| Crystal | Symmetry | System | experiment | Theory | Remark | Result |
|---|---|---|---|---|---|---|
| Ru(01-19) | P63/mmc, hexagonal | unreconstructed (0001) vicinal | Ru (hcp, P63/mmc): work function = 4.71 eV (298 K) | PBEsol | not checked against measurements | work function 4.9 eV |
| gas-phase reaction GaCl2(NMe2) → GaHCl2 + MeN=CH2 | - | - | - | ωB97M(2)//PBE0-D3(BJ) | not checked against measurements | activation enthalpy at 298 K (one step) 187.0 kJ/mol |
| NTi | Fm-3m, cubic | one-dimensional strain normal to (100), laterally clamped | - | PBEsol | - | true tensile stress (at 1.2% tensile strain) 7.33 GPa; true tensile stress (at 3% tensile strain) 16.3 GPa; true tensile stress (at 6% tensile strain) 27.3 GPa |
| the gas-phase reaction Al(C2H5)2Cp → Al(C2H5)(CH2)Cp + CH3 | - | - | - | ωB97M(2)//PBE0-D3(BJ) | not checked against measurements | reaction enthalpy at 298 K 350.8 kJ/mol |
| beta-N4Si3 | P63/m, hexagonal | nitrogen–silicon divacancy (V_N–V_Si), charge 0, spin 1/2, on the N site with 3 Si at a mean 1.73 Å, about Cs symmetry, nucleus: N with 3 Si at 1.70 to 1.75 Å, 2.7 Å from the atom with the most spin, mean of 2 alike | - | HSE06 | - | principal ¹⁴N hyperfine value (smallest in size) 3.86 MHz; principal ¹⁴N hyperfine value (middle in size) 3.92 MHz; principal ¹⁴N hyperfine value (largest in size) 11.8 MHz; core-polarization part of the isotropic ¹⁴N hyperfine coupling -2.38 MHz |
| HfSiO4 | I41/amd | S on O's site | - | r2SCAN | - | unpaired electrons (charge +4) 0.0; unpaired electrons (charge +2) 0.0; unpaired electrons (charge +1) 1; unpaired electrons (charge 0) 0.0; unpaired electrons (charge -2) 0.0; local moment on the S atom (charge +1, in its PAW sphere) 0.49 μB |
| reactant complex of the gas-phase ligand exchange Ti(N(CH3)2)3Cp + AlH3 → TiH(N(CH3)2)2Cp + AlH2(N(CH3)2) | - | multiplicity = 1 | - | ωB97X-D3(BJ) | - | entropy at 298 K and 1 bar relative to the separated reactants -184.6 J/(mol K); total Hirshfeld charge on the first reactant's atoms 0.35 e |
| interstitially incorporated Sb in amorphous SiO2 | - | charge state 0, averaged over cells | - | r2SCAN | a learned potential made the glass | Bader charge of Sb (at the transition state of migration) 0.19 e; net spin moment (at the transition state of migration) 2 μB; distance from Sb to its nearest atom (at the transition state of migration) 2.59 Å; strain energy of the glass (at the transition state of migration) 1.01 eV |
| 4H-SiC (P63mc) at a substitutional P doping level of 7.6×10²⁰/cm³ (1.56% of Si lattice sites) | - | neutral dopant in a periodic supercell, quasi-cubic site with 4 C neighbors, undoped r2SCAN lattice parameters, 3m site symmetry, without SOC | - | r2SCAN | not checked against measurements; another form is close in energy, and other methods may prefer it | number of free electrons per dopant 1 |
| a regular C-C bond with added 2 F near the interface of SiO2 on the polar faces of 4H-SiC (model 4) | - | 1.1 Å into the 4H-SiC from interface 1, the Si face, (0001), of 4H-SiC against SiO2 | - | HSE06 | one site in one model; the defect moves or rebonds away from this site | net spin moment (charge state +2) 0.00 μB |
| neutral Si atom interacting with a neutral As atom in vacuum | - | lowest electronic state identified | - | scalar-relativistic r2SCAN | - | energy of the next electron configuration found above the lowest (0.25 Å apart) 0.91 eV; energy of the next electron configuration found above the lowest (0.4 Å apart) 0.12 eV; energy of the next electron configuration found above the lowest (0.5 Å apart) 0.71 eV; energy of the next electron configuration found above the lowest (0.6 Å apart) 0.34 eV; energy of the next electron configuration found above the lowest (1.8 Å apart) 0.91 eV; energy of the next electron configuration found above the lowest (2 Å apart) 0.22 eV |
| oxygen vacancy in amorphous mixed In–Ga oxide, metal ratio In:Ga = 2:1 | - | site-averaged, O coordinated to 3 In | - | r2SCAN | a learned potential made the glass; not checked against measurements | energy relative to the average O site (charge +2) -0.01 eV |
| Cl-Si(111) with one Si-Cl bond on each topmost Si atom | - | recoil ejection of Cl from the surface, outermost Cl atom with 1 Cl-Si bond to the surface, recoil along the outward surface normal, 1.15 nm² cell, 0 K | - | RPBE on r2SCAN geometries | the same calculation in r2SCAN missed its lab check on differences between elements' cohesive energies | frozen-atom removal energy (to take neutral Cl far away with every atom frozen) 3.68 eV |
| reaction Ru(chd)* → Ru* + chd* on Al-terminated RuAl(100) precovered with 9.3 Al per nm² | - | 1.07 nm² cell, chd: 1,3-cyclohexadiene | - | harmonic transition-state theory on r2SCAN+rVV10//rev-vdW-DF2 | the same calculation in rev-vdW-DF2 missed its lab check on clean surfaces' barriers; only an estimate, as no saddle converged | log10 of the forward rate constant in s⁻¹ (200 °C) -9.6; log10 of the forward rate constant in s⁻¹ (300 °C) -5.5; log10 of the forward rate constant in s⁻¹ (400 °C) -2.6; log10 of the backward rate constant in s⁻¹ (300 °C, per site at unit coverages) 2.9 |
| amorphous InGaZnO4 (cooled at 3 K/ps) | - | O atom (of a hydroxyl; neighbours Ga at 1.87 Å (which has 4 O), Zn at 2.00 Å (4 O); H at 0.989 Å; 0.99 Å from the defect) at interstitial H (charge +1; as a hydroxyl; nearest metals Ga at 2.3 Å, Zn at 2.4 Å, Zn at 2.5 Å, Ga at 2.6 Å and Zn at 3.2 Å) | - | HSE06 on r2SCAN geometries | such values missed their lab check; a learned potential made the glass | quadrupole coupling C_Q of ¹⁷O 6.36 MHz; field-gradient asymmetry η 0.52 |
| a 3-atom Ru cluster on bare ZrN(100) | - | lowest form found, unreacted with the surface | - | RPBE | the same calculation in r2SCAN+rVV10 missed its lab check | binding energy per atom against isolated adatoms (positive if bound) 0.41 eV; energy per atom relative to the bulk metal 1.59 eV; binding energy per atom against free atoms (positive if bound) 4.39 eV |
| water-induced Si–Si bond scission in the Si(OH)3-SiH3 cluster model of silicon in aqueous solution | - | model with 6 extra explicit waters, reacting associatively in pure water | - | ωB97M-V/SMD//B3LYP-D4 | this method missed its lab check; the change with temperature is unreliable | Gibbs energy barrier at 80 °C (largest rise from the reactants or any minimum reached first) 101.0 kJ/mol; log10 of the Eyring rate per bond in s⁻¹ (80 °C, in pure water) -2.1; Gibbs energy barrier at 160 °C (largest rise from the reactants or any minimum reached first) 116.0 kJ/mol; log10 of the Eyring rate per bond in s⁻¹ (160 °C, in pure water) -1.0 |
| amorphous In-Ga-Zn oxide (In:Ga:Zn = 1:3:2) | - | O atom (neighbours Zn at 1.89 Å (which has 4 O), Zn at 1.92 Å (4 O), Zn at 2.03 Å (4 O), Ga at 2.07 Å (5 O)), defect-free, quenched sample 4, 1 eV broadening, energy scale calibrated to ZnO's measured peak | - | r2SCAN with half a core hole | such values missed their lab check; a learned potential made the glass | onset of the O K-edge absorption (where the cross-section reaches 0.25 Mb) 532.40 eV; centroid of the O K-edge absorption (over 528 to 548 eV) 539.46 eV; peak energy of the O K-edge absorption (1st of 2 peaks) 534.9 eV; peak energy of the O K-edge absorption (2nd of 2 peaks) 539.7 eV |
| clean NiSi(010) (Pnma setting, b the shortest axis) | - | surface Ni atom (bonded to 5 Si, and to 2 C of the adsorbate; 0.2 Å above the adsorbate-free surface's top heavy atom) beside reacted MgCp2 (split into C5H5Mg (on Ni) and C5H5 (on Ni and Si)), adsorbed at a surface density of 0.89 × 10¹⁴ per cm² | - | PBEsol ΔSCF on r2SCAN+rVV10 geometries | its lab check passed, but had no case like this; the thin slab distorts; the surface is metastable, as it has a lower form; its calibration, in a metal, may not carry over; other products may be lower | core-level Ni 2p3/2 binding energy (from the Fermi level, calibrated to one measured line) 852.82 eV |
| an extra Sn atom in amorphous Al2O3 | - | charge +2, Fermi level at mid-gap, mean over cells' lowest sites | - | PBEsol on r2SCAN geometries | not checked against measurements; a learned potential made the glass; this method may prefer other sites | solution energy (against bulk Sn) 0.93 eV; solution energy (against a free Sn atom) -2.63 eV |
| amorphous In-Ga-Zn oxide (In:Ga:Zn = 2:2:1) | - | O atom (bonded to 1 In, 1 Ga and 2 Zn; 3.70 Å from the defect) at interstitial H (charge -1; as a hydroxyl; nearest metals Zn at 2.4 Å, In at 2.7 Å, In at 2.8 Å, Ga at 2.9 Å and In at 3.1 Å) | - | r2SCAN | not checked against measurements; a learned potential made the glass; metals trap two of the electrons, and in HSE06 such forms are almost never as stable as charge +1; without the cell's charged background, about 0.2 eV higher per unit of positive charge; with the core hole its sign may differ | initial-state O 1s binding-energy shift (relative to its element's mean in the defect-free film) 0.15 eV; initial-state O 1s binding-energy shift (relative to the same atom without the defect) -0.11 eV |
| oxygen vacancy (V_O) close to the interface between amorphous SiO2 and amorphous InGaZnO4 | - | at a depth of 1.3 Å in amorphous InGaZnO4 from interface 1, with 1 Ga and 2 In nearest neighbors, EF = E_VBM of a-InGaZnO4, relative to molecular O2 | - | r2SCAN | one site in one model; not checked against measurements | formation energy (charge +1) 2.50 eV |
| gas-phase dissociative ionization e⁻ + SiMe(OEt)3 → SiMe(OEt)2⁺ + OEt + 2 e⁻ | - | - | - | ωB97M-V//ωB97X-D3(BJ) | not checked against measurements; a structure keeps a stray imaginary mode | thermochemical threshold energy at 0 K 10.88 eV |
| Σ27 (552)[1-10] symmetric tilt grain boundary in fcc Ir | - | - | - | PBEsol | the same calculation in r2SCAN missed its lab check | grain boundary energy 1.640 J/m² |
| amorphous In2O3 | - | In atom (bonded to 6 O; 3.26 Å from the defect) at interstitial H (charge -1; as H on metal; nearest metals In at 1.8 Å, In at 2.0 Å, In at 2.5 Å, In at 3.3 Å and In at 3.7 Å) | - | HSE06 on r2SCAN geometries | such values missed their lab check, which had only other elements; a learned potential made the glass; usually not the lowest form at this charge | quadrupole coupling C_Q of ¹¹⁵In -247 MHz |
| gaseous CH2FCH2 | - | name: 2-fluoroethyl radical | - | binary-encounter-Bethe (BEB) theory on Hartree-Fock orbitals with an ωB97M-V threshold | - | peak total electron-impact ionization cross section 5.84 Å² |
| gaseous Rh(Me-amd)⁻ | - | quartet, anion of: (N,N'-dimethylacetamidinato)rhodium | - | r2SCAN-D4//ωB97X-D3(BJ) | the doublet is spin-contaminated, so the true gap may differ much; a ground state's spin is unsure | electronic energy of the doublet relative to the quartet 0.03 eV |
| the aqueous cleavage of the Si-N bond of Si(NH2)3-N(SiH3)2 (a cluster model of silicon nitride) by HCl | - | 3 further explicit waters, etchant at 1 mol/L, its parts already together, direct path with no adduct | - | PBE0-D3(BJ)/SMD//B3LYP-D4 | this method missed its lab check; the change with temperature is unreliable; probably overstates the barrier, as another protonated group would leave first; ωB97M-V's Si-N barriers are far below those from measured etch rates | log10 of the Eyring rate per bond in s⁻¹ (80 °C, 1 mol/L of preassociated etchant) -10.9 |
| amorphous InZnO_x (In/Zn = 1/1) | - | O atom (neighbours Zn at 1.93 Å (which has 4 O), Zn at 1.96 Å (2 O), Zn at 1.97 Å (5 O), In at 2.12 Å (5 O); 3.06 Å from the defect) at an O vacancy (charge 0; the missing O was bonded to 1 In and 3 Zn; nearest metals Zn at 1.4 Å, Zn at 1.8 Å, Zn at 1.9 Å, In at 2.3 Å and Zn at 3.0 Å), broadening width 1 eV, energies corrected to reproduce the experimental peak in ZnO | - | LAK with a full core hole on r2SCAN geometries | not checked against measurements; a learned potential made the glass | peak cross-section of the O K-edge absorption (1st of 3 peaks) 0.81 Mb; peak cross-section of the O K-edge absorption (2nd of 3 peaks) 0.97 Mb; peak cross-section of the O K-edge absorption (3rd of 3 peaks) 0.39 Mb |
| bare Rh(111) | - | N atom (in NH2; bonded to 2 H, and to 2 Rh of the surface; one of 2 alike) of the adsorbed product of the step N2H4 → NH2* + NH2* (N2H4 dissociates at its N-N bond), coverage 1.01 per nm² | - | r2SCAN on r2SCAN+rVV10 geometries | the product may have lower forms | Bader charge of N (ground state) -1.09 e; Bader charge of N (with the core hole, counting its charge) -1.16 e; adsorbate's gain of Bader electrons with the core hole (which overstates the charge transfer) 0.68 |
| CH3CNCH2 adsorbed on Al/Rh-terminated RhAl(110) | - | - | - | optB88-vdW//rev-vdW-DF2 | the same calculation in rev-vdW-DF2 missed its lab check | formation energy (against CH4(g), NH3(g) and H2(g)) 3.40 eV |
| a-InGaZnO (In:Ga:Zn = 1:1:4) | - | Ga atom (bonded to 4 O; 2.67 Å from the defect) at interstitial H (charge +1; as a hydroxyl; nearest metals Zn at 2.5 Å, In at 2.6 Å, Ga at 2.7 Å, In at 2.8 Å and Zn at 2.9 Å) | - | r2SCAN | such values missed their lab check; a learned potential made the glass | quadrupole coupling C_Q of ⁷¹Ga -19.4 MHz; field-gradient asymmetry η 0.76 |